When an additional calcium atom in the amorphous Si₃N₄ matrix (most stable site in each amorphous cell, cell-averaged) is calculated with PBEsol on r²SCAN geometries (remark: not checked against measurements; a learned potential made the glass; the guest binds to a flaw of the glass in some cells; a charge between them is left out, as it didn't stay on the guest), the E(2+/0) - E_VBM is 1.23 eV.

When the Si–C complex (SiAl–CN) in AlN (ground-state configuration in each charge state) is calculated with r2SCAN meta-GGA (remark: the pair may not be bound; one charge would lose its carrier to a band; not checked against measurements), the E(2+/+) - E_VBM is -0.37 eV, the pressure dependence of the (+2/+1) level above E_V, d(E_T − E_V)/dP is -10 meV/GPa and the pressure coefficient of E_C − ε(+2/+1) is 52 meV/GPa.

We ran r2SCAN meta-GGA on Hg on the Ga site (HgGa) in monoclinic Ga₂O₃ (6-coordinate Ga site, mean Ga–O bond length 2.00 Å, spin-only moments 1 μB (charge 0) and 0 μB (charge -1)) (remark: this method missed its lab check) and found that its E(0/-) - E_VBM is 1.02 eV and its E_CBM - E(0/-) is 2.00 eV.

We ran HSE06 hybrid DFT on Ga_Se defect in a free-standing 2H-WSe₂ monolayer (remark: such values missed their lab check) and found that its E(+/0) - E_VBM is 0.55 eV, its E_CBM - E(+/0) is 1.53 eV, its defect level ε(+1/0) with respect to the vacuum level is -4.93 eV, its E(0/-) - E_VBM is 1.13 eV, its E_CBM - E(0/-) is 0.94 eV and its defect level ε(0/-1) with respect to the vacuum level is -4.34 eV.